Computed values

When orthorhombic GeSi5 (Imm2) is calculated with DFT-HSE06 (remark: doubtful: it includes the strain energy of another functional's geometry), the formation energy is 0.01 eV per atom.

When trigonal Al3PAs2 (P3m1) is calculated with r2SCAN-L, the formation energy is -0.64 eV per atom.

We ran DFT-PBEsol on tetragonal sodium cadmium gallium selenide (NaCd2GaSe4) (I-42m) and found that its formation energy is -0.68 eV per atom.

We ran DFT-r2SCAN on tetragonal BSi2P (I-42d) and found that its formation energy is -0.21 eV per atom.

We ran DFT-PBEsol on orthorhombic scandium silver tin sulfide (ScAgSnS3) (Cmc21) and found that its formation energy is -0.98 eV per atom.

We ran DFT-r2SCAN on NaYW2O8 (I-4) and found that its formation energy is -2.75 eV per atom.

When Y2Zn6Mg (P-3m1) is calculated with DFT-r2SCAN, the formation energy is -0.29 eV per atom.

When monoclinic Zn2SnSe2S2 (C2) is calculated with DFT-r2SCAN, the formation energy is -0.70 eV per atom.

We ran vdW-DF-cx on Hf5Ni3 (P4/mmm) and found that its formation energy is -0.35 eV per atom.

When tetragonal Ca-Zr-Ir compound CaZrIr2 (P4/mmm) is calculated with DFT-r2SCAN, the formation energy is -0.71 eV per atom.

When W3Mo (Pm-3n) is calculated with DFT-r2SCAN, the formation energy is 0.13 eV per atom.

When cubic tin mercury sulfide (SnHg3S4) (P-43m) is calculated with DFT-HSE06, the formation energy is -0.19 eV per atom.

When tetragonal titanium platinum silicide (Ti2PtSi2) (P4/mbm) is calculated with BLYP, the formation energy is -0.71 eV per atom.

We ran DFT-HSE06 on rhombohedral CdAlAsS (R3m) and found that its formation energy is -0.73 eV per atom.

When orthorhombic V-W-Rh-Ag compound VWRhAg (Pmmm) is calculated with mBEEF, the formation energy is 0.18 eV per atom.

When B3N2Sb (P3m1) is calculated with DFT-HSE06 (remark: doubtful: it includes the strain energy of another functional's geometry), the formation energy is 0.12 eV per atom.

We ran BLYP on tetragonal Ba2MgS2Cl2 (I4/mmm) and found that its formation energy is -2.17 eV per atom.

When cubic Mg-Hf-Ag-Zn compound MgHfAgZn (F-43m) is calculated with DFT-r2SCAN, the formation energy is -0.11 eV per atom.

We ran DFT-r2SCAN on NiAgIn4 (P4/mmm) and found that its formation energy is -0.12 eV per atom.

We ran PET-OMAD-S (machine-learned potential) on orthorhombic ordered InAs0.8Sb0.2 (Imm2) and found that its formation energy is -0.16 eV per atom.

When monoclinic tungsten titanium oxide (WTi2O6) (C2) is calculated with DFT-HSE06 (remark: doubtful), the formation energy is -2.53 eV per atom.

We ran PET-OMAD-S+D3(BJ) (machine-learned potential) on Mg4BrClI6 (Cm) and found that its formation energy is -1.52 eV per atom.

When hexagonal titanium zinc arsenide (Ti6ZnAs2) (P-62m) is calculated with DFT-PBEsol, the formation energy is -0.64 eV per atom.

We ran DFT (LDA) on trigonal strontium gold magnesium phosphide (Sr3Au2Mg2P4) (P-3m1) and found that its formation energy is -1.00 eV per atom.

We ran PET-OMat-S (machine-learned potential) on tetragonal Sc-Hf-Zn-In compound ScHfZnIn (P4mm) and found that its formation energy is -0.27 eV per atom.

We ran DFT-PBEsol on monoclinic Ni-Fe compound NiFe5 (P2/m) (remark: doubtful) and found that its formation energy is 0.04 eV per atom.

When tetragonal rubidium sulfide (Rb2S) (P42/mnm) is calculated with DFT-PBEsol, the formation energy is -0.94 eV per atom. Experimentally, Rb2S (Fm-3m) has a formation enthalpy of -83.2 kcal/mol (298 K).

When rhombohedral Ga5AlP2As4 (R3) is calculated with DFT-PBEsol, the formation energy is -0.35 eV per atom.

When monoclinic yttrium scandium carbide (Y5ScC4) (C2/m) is calculated with DFT-PBEsol, the formation energy is -0.33 eV per atom.

When tetragonal Zr-Pd-Li compound Zr4PdLi (P4/mmm) is calculated with r2SCAN+SOC, the formation energy is -0.19 eV per atom.

When hexagonal BaHOBr (P63mc) is calculated with DFT-PBEsol, the formation energy is -2.10 eV per atom.

We ran DFT-r2SCAN on tetragonal ordered GaAs0.8Sb0.2 (I-4) and found that its formation energy is -0.40 eV per atom.